Computed values

| compound | symmetry | system | theory | remark | result |
|---|---|---|---|---|---|
| S3 Y2 | No. 62 | conduction electrons | HSE06+SOC | - | (S²σ/τ)_max at T = 300 K 2.9 ×10¹⁰ W/(m K² s); (S²σ/τ)_max at T = 600 K 8.0 ×10¹⁰ W/(m K² s); (S²σ/τ)_max at T = 900 K 14 ×10¹⁰ W/(m K² s) |
| Hg1 Mg1 Se2 | No. 156 | holes | HSE06+SOC | - | (S²σ/τ)_max at T = 300 K 5.5 ×10¹⁰ W/(m K² s); (S²σ/τ)_max at T = 600 K 17 ×10¹⁰ W/(m K² s); (S²σ/τ)_max at T = 900 K 32 ×10¹⁰ W/(m K² s) |
| Al1 Ba2 O6 Sb1 | No. 225 | holes | HSE06+SOC | - | (S²σ/τ)_max at T = 300 K 33 ×10¹⁰ W/(m K² s); (S²σ/τ)_max at T = 600 K 60 ×10¹⁰ W/(m K² s); (S²σ/τ)_max at T = 900 K 76 ×10¹⁰ W/(m K² s) |
| Ca(HF2)2 | Fddd | electrons | r2SCAN+SOC | - | (S²σ/τ)_max at T = 300 K 3.2 ×10¹⁰ W/(m K² s); (S²σ/τ)_max at T = 600 K 8.9 ×10¹⁰ W/(m K² s); (S²σ/τ)_max at T = 900 K 16 ×10¹⁰ W/(m K² s) |
| AlPSe2S2 | P222 | holes | r2SCAN+SOC | - | (S²σ/τ)_max at T = 300 K 5.2 ×10¹⁰ W/(m K² s); (S²σ/τ)_max at T = 600 K 11 ×10¹⁰ W/(m K² s); (S²σ/τ)_max at T = 900 K 14 ×10¹⁰ W/(m K² s) |
| Al2 Ca1 N6 Si2 Sr1 | No. 1 | holes | HSE06+SOC | - | (S²σ/τ)_max at T = 300 K 7.3 ×10¹⁰ W/(m K² s); (S²σ/τ)_max at T = 600 K 18 ×10¹⁰ W/(m K² s); (S²σ/τ)_max at T = 900 K 27 ×10¹⁰ W/(m K² s) |
| Rb2 S3 Si1 | No. 12 | holes | HSE06+SOC | - | (S²σ/τ)_max at T = 300 K 6.7 ×10¹⁰ W/(m K² s); (S²σ/τ)_max at T = 600 K 8.2 ×10¹⁰ W/(m K² s); (S²σ/τ)_max at T = 900 K 9.1 ×10¹⁰ W/(m K² s) |
| Al1 Ga4 Sb5 | No. 160 | conduction electrons | HSE06+SOC | - | (S²σ/τ)_max at T = 300 K 12 ×10¹⁰ W/(m K² s); (S²σ/τ)_max at T = 600 K 34 ×10¹⁰ W/(m K² s); (S²σ/τ)_max at T = 900 K 71 ×10¹⁰ W/(m K² s) |
| Ga2 S1 Te3 Zn1 | No. 1 | holes | r2SCAN+SOC | - | (S²σ/τ)_max at T = 300 K 10 ×10¹⁰ W/(m K² s); (S²σ/τ)_max at T = 600 K 31 ×10¹⁰ W/(m K² s); (S²σ/τ)_max at T = 900 K 49 ×10¹⁰ W/(m K² s) |
| Ag1 O8 S2 Sb1 | No. 148 | conduction electrons | r2SCAN+SOC | - | (S²σ/τ)_max at T = 300 K 3.3 ×10¹⁰ W/(m K² s); (S²σ/τ)_max at T = 600 K 7.8 ×10¹⁰ W/(m K² s); (S²σ/τ)_max at T = 900 K 11 ×10¹⁰ W/(m K² s) |
| Au1 In1 S1 | No. 14 | holes | HSE06+SOC | - | maximum power factor per unit relaxation time (PF/τ) for Seebeck magnitudes ≥ 100 μV/K at 300 K 20 ×10¹⁰ W/(m K² s) |
| S1 Sc1 Se1 | No. 2 | holes | HSE06+SOC | - | (S²σ/τ)_max at T = 300 K 15 ×10¹⁰ W/(m K² s); (S²σ/τ)_max at T = 600 K 36 ×10¹⁰ W/(m K² s); (S²σ/τ)_max at T = 900 K 59 ×10¹⁰ W/(m K² s) |
| Pt1 Se2 | No. 166 | holes | r2SCAN+SOC | The undoped crystal's own electrons and holes change the coefficient by 10 μV/K or more up to 10¹⁹ per cm³ at 600 K and up to 10²⁰ at 900 K, and the second set's often at heavier doping and lower temperature too. Those values, of which some even have their sign reversed, hang on the gap, and on giving electrons and holes the same relaxation time. r2SCAN usually makes a gap too narrow. HSE06 gives these bands a gap of 0.76 eV | (S²σ/τ)_max at T = 300 K 12 ×10¹⁰ W/(m K² s); (S²σ/τ)_max at T = 600 K 30 ×10¹⁰ W/(m K² s); (S²σ/τ)_max at T = 900 K 48 ×10¹⁰ W/(m K² s) |
| CdZnTe2 | P3m1 | electrons | r2SCAN+SOC | - | (S²σ/τ)_max at T = 300 K 1.3 ×10¹⁰ W/(m K² s); (S²σ/τ)_max at T = 600 K 3.5 ×10¹⁰ W/(m K² s); (S²σ/τ)_max at T = 900 K 7.8 ×10¹⁰ W/(m K² s) |
| Mg1 N2 Ti1 | No. 166 | holes | HSE06+SOC | - | maximum power factor per unit relaxation time (PF/τ) for Seebeck magnitudes ≥ 100 μV/K at 300 K 8.7 ×10¹⁰ W/(m K² s); maximum power factor per unit relaxation time (PF/τ) for Seebeck magnitudes ≥ 100 μV/K at 600 K 32 ×10¹⁰ W/(m K² s) |
| β-MoO3 | - | conduction electrons | HSE06+SOC | - | (S²σ/τ)_max at T = 300 K 27 ×10¹⁰ W/(m K² s); (S²σ/τ)_max at T = 600 K 54 ×10¹⁰ W/(m K² s); (S²σ/τ)_max at T = 900 K 78 ×10¹⁰ W/(m K² s) |
| Cd2 Hg1 O3 | No. 166 | conduction electrons | r2SCAN+SOC | The undoped crystal's own electrons and holes change the coefficient by 10 μV/K or more up to 10¹⁸ per cm³ at 600 K and up to 10¹⁹ at 900 K, and the second set's often at heavier doping and lower temperature too. Those values hang on the gap, and on giving electrons and holes the same relaxation time. r2SCAN usually makes a gap too narrow. HSE06 gives these bands a gap of 1.35 eV | (S²σ/τ)_max at T = 300 K 1.8 ×10¹⁰ W/(m K² s); (S²σ/τ)_max at T = 600 K 5.0 ×10¹⁰ W/(m K² s); (S²σ/τ)_max at T = 900 K 9.0 ×10¹⁰ W/(m K² s) |
| Sb2S3 | C2/m | holes | HSE06+SOC | - | (S²σ/τ)_max at T = 300 K 15 ×10¹⁰ W/(m K² s); (S²σ/τ)_max at T = 600 K 29 ×10¹⁰ W/(m K² s); (S²σ/τ)_max at T = 900 K 38 ×10¹⁰ W/(m K² s) |
| Cu1 Se3 Sr1 Y1 | No. 63 | conduction electrons | HSE06+SOC | - | (S²σ/τ)_max at T = 300 K 3.7 ×10¹⁰ W/(m K² s); (S²σ/τ)_max at T = 600 K 10 ×10¹⁰ W/(m K² s); (S²σ/τ)_max at T = 900 K 19 ×10¹⁰ W/(m K² s) |
| La2 S6 Sc1 Y1 | No. 14 | holes | HSE06+SOC | - | maximum power factor per unit relaxation time (PF/τ) for Seebeck magnitudes ≥ 100 μV/K at 300 K 4.0 ×10¹⁰ W/(m K² s); maximum power factor per unit relaxation time (PF/τ) for Seebeck magnitudes ≥ 100 μV/K at 600 K 14 ×10¹⁰ W/(m K² s) |
| Ag1 Ba1 S1 Sc1 Se2 | No. 63 | conduction electrons | HSE06+SOC | - | (S²σ/τ)_max at T = 300 K 4.2 ×10¹⁰ W/(m K² s); (S²σ/τ)_max at T = 600 K 13 ×10¹⁰ W/(m K² s); (S²σ/τ)_max at T = 900 K 24 ×10¹⁰ W/(m K² s) |
| Hf2ZrNiPd3As4 | Pm | holes | r2SCAN+SOC | The undoped crystal's own electrons and holes change the coefficient by 10 μV/K or more up to 10²⁰ per cm³ at 300 K, up to 10²¹ at 600 K and up to 10²¹ at 900 K, and the second set's often at heavier doping and lower temperature too. Those values, of which some even have their sign reversed, hang on the overlap, and on giving electrons and holes the same relaxation time. r2SCAN can close a real gap. HSE06 gives these bands no gap | (S²σ/τ)_max at T = 300 K 2.4 ×10¹⁰ W/(m K² s); (S²σ/τ)_max at T = 600 K 3.5 ×10¹⁰ W/(m K² s); (S²σ/τ)_max at T = 900 K 2.9 ×10¹⁰ W/(m K² s) |
| Ag1 Nb1 S3 | No. 63 | conduction electrons | r2SCAN+SOC | The undoped crystal's own electrons and holes change the coefficient by 10 μV/K or more up to 10²⁰ per cm³ at 300 K, up to 10²⁰ at 600 K and up to 10²⁰ at 900 K, and the second set's often at heavier doping and lower temperature too. Those values, of which some even have their sign reversed, hang on the overlap, and on giving electrons and holes the same relaxation time. r2SCAN can close a real gap. HSE06 gives these bands a gap of 0.29 eV | maximum power factor per unit relaxation time (PF/τ) for Seebeck magnitudes ≥ 100 μV/K at 900 K 18 ×10¹⁰ W/(m K² s) |
| Dy1 Sb1 | No. 225 | holes | HSE | - | (S²σ/τ)_max at T = 300 K 0.17 ×10¹⁰ W/(m K² s); (S²σ/τ)_max at T = 600 K 0.77 ×10¹⁰ W/(m K² s); (S²σ/τ)_max at T = 900 K 1.7 ×10¹⁰ W/(m K² s) |